## V4Mo (R-3m), (0001) surface, 17.4 Å film
r²SCAN-L results
density of states within about 0.2 eV of the Fermi level: 1.548 states/eV per atom

## Sn4CuPd (Fmmm, No. 69), Ag atom occupying a Cu lattice site, on 1 of 4 sublattice sites
PET-MAD-S 1.6 (machine-learned potential) results
substitution energy: -0.17 eV

## Ga2Zn2Y (I4/mmm, No. 139), (100) facet, slab thickness = 10.1 Å
DFT-PBEsol results
work function: 4.19 eV

## Zn2PBr (P-4m2, No. 115), neutral Br vacancy, cell size N_atoms = 32
r²SCAN+D3(BJ)-ATM results
net spin moment of the cell: 0.995 μB
largest spin moment on one atom: 0.027 μB

## V2Lu2SeO7 (P1, No. 1), two dopants in close proximity
DFT-r2SCAN results
lattice constant a: 6.593 Å
lattice constant b: 6.721 Å
lattice constant c: 7.910 Å
shortest distance between the two Se atoms: 2.329 Å

## In3Rh2Sc3 (P-62m, No. 189), (10-10) facet, slab thickness = 12.8 Å
DFT (LDA) results
work function: 3.26 eV

## AgBaSb (P63/mmc, No. 194), Cd atom occupying an Ag lattice site, on 1 of 8 sublattice sites
DFT-PBEsol results
substitution energy: 0.48 eV

## Mg2KRbSb2 (P4mm, No. 99)
mBEEF results
calculated band gap: 1.62 eV

## GaFeHf4 (P4/mcc, No. 124), (110) facet, slab thickness = 9.0 Å
DFT-PBEsol results
surface energy: 1.82 J/m2

## ScV4Ru5 (P4/mmm), (110) surface, 8.5 Å film
DFT-HSE06 results
remark: doubtful: it includes the strain energy of another functional's geometry
surface energy: 2.26 J/m2

## WMoSSe3 (P21/m), sheet, 2 layers
rev-vdW-DF2 results
ionization potential: 5.10 eV

## AlIn5PSb5 (P1, No. 1), neutral Al on the In site (site 1 of 5), 36-atom cell, chemical potentials of the pure elements
MACE-MPA-0 (machine-learned potential) results
formation energy: -0.19 eV

## AuRh3Y4 (P4/mmm, No. 123), neutral Au on the Rh site (site 1 of 2), 32-atom cell, chemical potentials of the pure elements
DFT-PBEsol results
formation energy: -0.04 eV

## Sc4C3 (I-43d, No. 220), W atom occupying a Sc lattice site, on 1 of 16 sublattice sites
TASK results
remark: doubtful
refractive index at 589 nm: 4.136

## Ni3Cu2Ag4 (Cm, No. 8)
DFT-r2SCAN results
formation energy: 0.15 eV/atom

## ZnNa2O2 (P21/c, No. 14), neutral Na vacancy (site 2 of 2), cell size N_atoms = 40
DFT-r2SCAN results
mean outward shift of the defect site's first shell of neighbours: 0.149 Å
largest shift of a host atom: 0.426 Å

## CoIrRu2 (P-6m2, No. 187), Pt atom occupying a Co lattice site, 25% Pt substitution
DFT-r2SCAN results
density of states within about 0.4 eV of the Fermi level: 0.983 states/eV per atom
spin polarisation near the Fermi level: 1.08 %
largest spin moment on one atom: 1.632 μB

## Ir2Ta (Cmmm, No. 65), (010) facet, slab thickness = 6.0 Å
DFT-PBEsol results
work function: 5.05 eV

## ScLa3O (R-3m, No. 166)
SG4 results
density of states within about 0.4 eV of the Fermi level: 1.053 states/eV per atom

## BaMgSnAs2 (Cc)
DFT-PBEsol results
density of states within about 0.4 eV of the Fermi level: 0.134 states/eV per atom

## Au2Nb3 (I4/mmm, No. 139), vanadium atom occupying a Nb lattice site (next to 2 Au and 12 Nb), on 1 of 15 sublattice sites
rev-vdW-DF2 results
remark: doubtful: it includes the strain energy of another functional's geometry
substitution energy: 0.34 eV

## GaCuBe2S4 (I-42m, No. 121)
PET-MAD-S 1.6+D3(BJ) (machine-learned potential) results
formation energy: -1.02 eV/atom

## Bi3SbGa2Te9 (Cm, No. 8), ultrathin sheet, layer count 2
r²SCAN+rVV10 results
cleavage energy: 0.29 J/m2

## CuNiYSi2 (I-4m2, No. 119)
DFT-r2SCAN results
lattice constant a: 3.958 Å
lattice constant c: 9.676 Å